First-principles data

HSE06 on r²SCAN geometries run on non-crystalline In–Ga–Zn oxide with [In]:[Ga]:[Zn] = 1:4:1, O atom (bonded to 3 Ga at 1.81 to 2.05 Å), pristine, quenched model 6 (remark: such values missed their lab check; a learned potential made the glass) finished: quadrupole coupling C_Q of ¹⁷O = 5.75 MHz
HSE06 on r²SCAN geometries run on amorphous Ga-Zn-O with Ga:Zn = 1:1, O atom (bonded to 3 Ga and 1 Zn; 3.32 Å from the defect) at interstitial H (charge +1; as a hydroxyl; nearest metals Ga at 2.4 Å, Zn at 2.6 Å, Ga at 2.7 Å, Zn at 2.9 Å and Ga at 3.1 Å) (remark: such values missed their lab check; a learned potential made the glass) finished: quadrupole coupling C_Q of ¹⁷O = 3.91 MHz
LAK on r²SCAN geometries run on amorphous In-Zn oxide (In:Zn = 5:1), O atom (bonded to 3 In; 3.00 Å from the defect) at an O vacancy (charge +2; the missing O was bonded to 4 In; nearest metals In at 2.4 Å, In at 2.4 Å, In at 2.5 Å, In at 2.6 Å and Zn at 3.7 Å) (remark: such values missed their lab check; a learned potential made the glass) finished: quadrupole coupling C_Q of ¹⁷O = 4.81 MHz
HSE06 on r²SCAN geometries run on non-crystalline In–Ga–Zn oxide with [In]:[Ga]:[Zn] = 5:1:3, O atom (bonded to 3 In and 1 Zn; 4.00 Å from the defect) at an O vacancy holding one H (charge -1; as H on metal; the missing O was bonded to 4 In; nearest metals In at 1.8 Å, In at 1.9 Å, In at 2.1 Å, In at 2.8 Å and Ga at 3.7 Å) (remark: such values missed their lab check; a learned potential made the glass; it may ionize in a larger cell; metals trap two of the electrons, and in HSE06 such forms are almost never as stable as charge +1) finished: quadrupole coupling C_Q of ¹⁷O = 2.26 MHz
HSE06 on r²SCAN geometries run on amorphous In-Zn-O with In:Zn = 1:5, O atom (bonded to 1 In and 3 Zn; 3.36 Å from the defect) at an O vacancy holding two H (charge 0; as two H on metals; the missing O was bonded to 2 In and 2 Zn; nearest metals Zn at 2.1 Å, Zn at 2.1 Å, In at 2.2 Å, In at 2.8 Å and Zn at 3.2 Å) (remark: such values missed their lab check; a learned potential made the glass) finished: quadrupole coupling C_Q of ¹⁷O = 2.31 MHz
LAK on r²SCAN geometries run on amorphous Ga-Zn-O with Ga:Zn = 2:1, O atom (bonded to 2 Ga and 1 Zn; 2.99 Å from the defect) at an O vacancy (charge 0; the missing O was bonded to 3 Ga; nearest metals Ga at 1.5 Å, Ga at 1.9 Å, Ga at 2.2 Å, Ga at 3.1 Å and Zn at 3.4 Å) (remark: such values missed their lab check; a learned potential made the glass; includes a lasting rearrangement of the glass) finished: quadrupole coupling C_Q of ¹⁷O = 5.54 MHz
r²SCAN run on amorphous In-Zn-O with In:Zn = 1:3, O atom (bonded to 3 In at 2.03 to 2.10 Å), pristine, quenched model 7 (remark: such values missed their lab check; a learned potential made the glass) finished: quadrupole coupling C_Q of ¹⁷O = 3.87 MHz, field-gradient asymmetry η = 0.36
r²SCAN run on amorphous In-Zn-O with In:Zn = 1:1, O atom (bonded to 1 In and 3 Zn; 3.88 Å from the defect) at an O vacancy with one H 3.6 Å away (charge -1; as H on metal; the missing O was bonded to 1 In and 3 Zn; the metals nearest to the vacant site are In at 2.0 Å, Zn at 2.1 Å, In at 2.4 Å, In at 2.6 Å and Zn at 3.1 Å) (remark: such values missed their lab check; a learned potential made the glass; it may ionize in a larger cell; metals trap two of the electrons, and in HSE06 such forms are almost never as stable as charge +1) finished: quadrupole coupling C_Q of ¹⁷O = 1.68 MHz, field-gradient asymmetry η = 0.33
HSE06 on r²SCAN geometries run on amorphous Ga-Zn-O with Ga:Zn = 5:1, O atom (bonded to 2 Ga and 1 Zn; 3.63 Å from the defect) at interstitial H (charge -1; as a hydroxyl; nearest metals Ga at 2.5 Å, Ga at 2.8 Å, Ga at 2.8 Å, Ga at 2.8 Å and Zn at 3.2 Å) (remark: such values missed their lab check; a learned potential made the glass; metals trap two of the electrons) finished: quadrupole coupling C_Q of ¹⁷O = 5.98 MHz
HSE06 on r²SCAN geometries run on amorphous In-Ga-Zn oxide (In:Ga:Zn = 4:1:1), O atom (bonded to 3 In and 1 Ga at 1.95 to 2.20 Å), defect-free, quenched sample 5 (remark: such values missed their lab check; a learned potential made the glass) finished: quadrupole coupling C_Q of ¹⁷O = 2.95 MHz
r²SCAN run on amorphous In-Ga-O with In:Ga = 1:2, O atom (bonded to 1 In and 2 Ga; 3.39 Å from the defect) at an O vacancy holding two H (charge 0; as two H on metals; the missing O was bonded to 1 In and 2 Ga; nearest metals Ga at 2.0 Å, Ga at 2.2 Å, In at 2.3 Å, Ga at 2.8 Å and Ga at 3.5 Å) (remark: such values missed their lab check; a learned potential made the glass) finished: quadrupole coupling C_Q of ¹⁷O = 4.79 MHz, field-gradient asymmetry η = 0.68
r²SCAN run on amorphous In-Zn-O with In:Zn = 2:1, O atom (bonded to 3 In and 1 Zn at 1.94 to 2.20 Å), pristine, quenched model 6 (remark: such values missed their lab check; a learned potential made the glass) finished: quadrupole coupling C_Q of ¹⁷O = 2.25 MHz, field-gradient asymmetry η = 0.71
r²SCAN run on amorphous In-Ga-O with In:Ga = 1:5, O atom (bonded to 3 Ga; 1.93 Å from the defect) at an O vacancy (charge +2; the missing O was bonded to 3 Ga; nearest metals Ga at 2.2 Å, Ga at 2.6 Å, Ga at 2.9 Å, Ga at 3.1 Å and Ga at 3.1 Å) (remark: such values missed their lab check; a learned potential made the glass) finished: quadrupole coupling C_Q of ¹⁷O = 5.40 MHz, field-gradient asymmetry η = 0.23
HSE06 on r²SCAN geometries run on non-crystalline In–Ga–Zn oxide with [In]:[Ga]:[Zn] = 1:2:1, O atom (neighbours Ga at 1.85 Å (which has 4 O), In at 2.12 Å (5 O), In at 2.12 Å (4 O); 3.14 Å from the defect) at an O vacancy holding one H (charge +1; as H on metal; the missing O was bonded to 2 In and 1 Ga; nearest metals Ga at 1.9 Å, In at 2.3 Å, In at 2.3 Å, Zn at 3.0 Å and In at 3.7 Å) (remark: such values missed their lab check; a learned potential made the glass) finished: quadrupole coupling C_Q of ¹⁷O = 6.55 MHz, field-gradient asymmetry η = 0.11
LAK on r²SCAN geometries run on amorphous In-Ga-O with In:Ga = 1:1, O atom (bonded to 1 In and 2 Ga; 2.96 Å from the defect) at an O vacancy holding one H (charge -1; as H on metal; the missing O was bonded to 3 In and 1 Ga; nearest metals Ga at 1.9 Å, In at 2.4 Å, In at 2.6 Å, In at 2.7 Å and In at 3.1 Å) (remark: such values missed their lab check; a learned potential made the glass; it may ionize in a larger cell; metals trap two of the electrons, and in HSE06 such forms are almost never as stable as charge +1; includes a lasting rearrangement of the glass) finished: quadrupole coupling C_Q of ¹⁷O = 4.37 MHz
HSE06 on r²SCAN geometries run on non-crystalline In–Ga–Zn oxide with [In]:[Ga]:[Zn] = 2:1:3, O atom (bonded to 1 Ga and 2 Zn; 3.19 Å from the defect) at an O vacancy (charge 0; the missing O was bonded to 2 In and 2 Zn; nearest metals In at 1.6 Å, Zn at 1.8 Å, In at 2.3 Å, Zn at 2.5 Å and Zn at 3.4 Å) (remark: such values missed their lab check; a learned potential made the glass) finished: quadrupole coupling C_Q of ¹⁷O = 5.87 MHz
LAK on r²SCAN geometries run on non-crystalline In–Ga–Zn oxide with [In]:[Ga]:[Zn] = 3:1:2, O atom (bonded to 1 In, 1 Ga and 1 Zn; 3.61 Å from the defect) at an O vacancy (charge 0; the missing O was bonded to 3 In; nearest metals In at 1.9 Å, In at 1.9 Å, In at 2.3 Å, Zn at 3.5 Å and Zn at 3.5 Å) (remark: such values missed their lab check; a learned potential made the glass) finished: quadrupole coupling C_Q of ¹⁷O = 4.90 MHz
HSE06 on r²SCAN geometries run on non-crystalline In–Ga–Zn oxide with [In]:[Ga]:[Zn] = 1:3:2, O atom (bonded to 2 Ga and 1 Zn at 1.85 to 1.96 Å), pristine, quenched model 6 (remark: such values missed their lab check; a learned potential made the glass; the sign means little, as η is near 1) finished: quadrupole coupling C_Q of ¹⁷O = -4.55 MHz
r²SCAN run on amorphous-phase Ga2O3, O atom (bonded to 3 Ga at 1.84 to 2.00 Å), pristine, quenched model 7 (remark: such values missed their lab check; a learned potential made the glass) finished: quadrupole coupling C_Q of ¹⁷O = 5.99 MHz, field-gradient asymmetry η = 0.30
r²SCAN run on amorphous In-Ga oxide (In:Ga = 2:1), O atom (bonded to 1 In and 2 Ga; 2.96 Å from the defect) at an O vacancy (charge 0; the missing O was bonded to 1 In and 2 Ga; nearest metals Ga at 1.5 Å, In at 2.1 Å, Ga at 2.1 Å, In at 3.0 Å and In at 3.5 Å) (remark: such values missed their lab check; a learned potential made the glass) finished: quadrupole coupling C_Q of ¹⁷O = 4.91 MHz, field-gradient asymmetry η = 0.70
LAK on r²SCAN geometries run on non-crystalline In–Ga–Zn oxide with [In]:[Ga]:[Zn] = 2:1:2, O atom (bonded to 3 In and 1 Zn; to 2 In and 1 Zn without the defect; 2.72 Å from the defect) at an O vacancy (charge +2; the missing O was bonded to 3 In; nearest metals In at 2.3 Å, In at 2.4 Å, In at 2.5 Å, Zn at 3.2 Å and In at 3.4 Å) (remark: such values missed their lab check; a learned potential made the glass; includes a lasting rearrangement of the glass) finished: quadrupole coupling C_Q of ¹⁷O = 2.94 MHz
LAK on r²SCAN geometries run on non-crystalline In–Ga–Zn oxide with [In]:[Ga]:[Zn] = 2:3:1, O atom (bonded to 1 In and 2 Ga; to 1 In, 2 Ga and 1 Zn without the defect; 3.01 Å from the defect) at interstitial H (charge +1; as a hydroxyl; nearest metals Ga at 2.4 Å, Ga at 2.6 Å, In at 2.7 Å, Ga at 2.8 Å and Ga at 3.0 Å) (remark: such values missed their lab check; a learned potential made the glass) finished: quadrupole coupling C_Q of ¹⁷O = 4.98 MHz
r²SCAN run on amorphous In-Ga-O with In:Ga = 3:1, O atom (bonded to 3 In; 3.75 Å from the defect) at an O vacancy (charge +2; the missing O was bonded to 3 In and 1 Ga; nearest metals Ga at 2.0 Å, In at 2.3 Å, In at 2.7 Å, In at 2.8 Å and In at 3.1 Å) (remark: such values missed their lab check; a learned potential made the glass) finished: quadrupole coupling C_Q of ¹⁷O = 4.27 MHz, field-gradient asymmetry η = 0.52
HSE06 on r²SCAN geometries run on amorphous Ga-Zn-O with Ga:Zn = 1:2, O atom (bonded to 1 Ga and 3 Zn at 1.91 to 2.09 Å), pristine, quenched model 3 (remark: such values missed their lab check; a learned potential made the glass) finished: quadrupole coupling C_Q of ¹⁷O = -3.96 MHz
HSE06 on r²SCAN geometries run on amorphous In2O3, O atom (bonded to 3 In at 2.06 to 2.12 Å) (the higher in coupling of 2 such), defect-free, quenched sample 6 (remark: such values missed their lab check; a learned potential made the glass) finished: quadrupole coupling C_Q of ¹⁷O = 6.15 MHz
LAK on r²SCAN geometries run on amorphous In-Ga-Zn oxide (In:Ga:Zn = 3:2:1), O atom (bonded to 3 In and 1 Zn; 3.13 Å from the defect) at interstitial H (charge +1; as a hydroxyl; nearest metals Ga at 2.3 Å, Zn at 2.5 Å, Ga at 2.7 Å, In at 2.7 Å and Ga at 3.0 Å) (remark: such values missed their lab check; a learned potential made the glass) finished: quadrupole coupling C_Q of ¹⁷O = 2.12 MHz
HSE06 on r²SCAN geometries run on non-crystalline In–Ga–Zn oxide with [In]:[Ga]:[Zn] = 10:1:1, O atom (bonded to 1 In, 1 Ga and 1 Zn; to 2 In, 1 Ga and 1 Zn without the defect; 2.29 Å from the defect) at an O vacancy with one H 3.3 Å away (charge -1; as H on metal; the missing O was bonded to 2 Ga and 1 Zn; the metals nearest to the vacant site are Ga at 1.6 Å, In at 2.0 Å, Ga at 2.2 Å, Zn at 3.3 Å and In at 3.7 Å) (remark: such values missed their lab check; a learned potential made the glass; it may ionize in a larger cell; metals trap two of the electrons, and in HSE06 such forms are almost never as stable as charge +1; includes a lasting rearrangement of the glass) finished: quadrupole coupling C_Q of ¹⁷O = -6.10 MHz
HSE06 on r²SCAN geometries run on non-crystalline In–Ga–Zn oxide with [In]:[Ga]:[Zn] = 5:1:6, O atom (bonded to 1 In and 3 Zn at 1.93 to 2.16 Å) (the higher in coupling of 2 such), pristine, quenched model 6 (remark: such values missed their lab check; a learned potential made the glass) finished: quadrupole coupling C_Q of ¹⁷O = 2.66 MHz
HSE06 on r²SCAN geometries run on non-crystalline In–Ga–Zn oxide with [In]:[Ga]:[Zn] = 1:3:6, O atom (bonded to 2 Ga and 1 Zn; to 2 Ga and 2 Zn without the defect; 3.16 Å from the defect) at an O vacancy with one H 2.5 Å away (charge -1; as H on metal; the missing O was bonded to 1 Ga and 2 Zn; the metals nearest to the vacant site are Zn at 1.3 Å, Ga at 1.7 Å, Ga at 2.8 Å, Zn at 2.9 Å and Zn at 3.4 Å) (remark: such values missed their lab check; a learned potential made the glass; metals trap two of the electrons, and in HSE06 such forms are almost never as stable as charge +1) finished: quadrupole coupling C_Q of ¹⁷O = 3.66 MHz
r²SCAN run on amorphous In-Zn-O with In:Zn = 1:2, O atom (bonded to 2 In and 2 Zn; 3.20 Å from the defect) at interstitial H (charge +1; as a hydroxyl; nearest metals Zn at 2.3 Å, Zn at 2.4 Å, In at 2.5 Å, Zn at 2.5 Å and Zn at 2.6 Å) (remark: such values missed their lab check; a learned potential made the glass) finished: quadrupole coupling C_Q of ¹⁷O = -1.79 MHz, field-gradient asymmetry η = 0.50
HSE06 on r²SCAN geometries run on amorphous Ga-Zn-O with Ga:Zn = 1:5, O atom (bonded to 4 Zn at 1.95 to 2.03 Å) (the lower in coupling of 2 such), pristine, quenched model 7 (remark: such values missed their lab check; a learned potential made the glass) finished: quadrupole coupling C_Q of ¹⁷O = -1.73 MHz
LAK on r²SCAN geometries run on melt-quenched amorphous InGaZnO4 (quench rate 3 K/ps), O atom (bonded to 1 In, 1 Ga and 1 Zn; to 1 In, 2 Ga and 1 Zn without the defect; 2.69 Å from the defect) at an O vacancy holding one H (charge -1; as H on metal; the missing O was bonded to 3 Ga; nearest metals Ga at 1.7 Å, Ga at 2.0 Å, Ga at 2.2 Å, Ga at 3.0 Å and Zn at 3.3 Å) (remark: such values missed their lab check; a learned potential made the glass; metals trap two of the electrons, and in HSE06 such forms are almost never as stable as charge +1) finished: quadrupole coupling C_Q of ¹⁷O = 4.07 MHz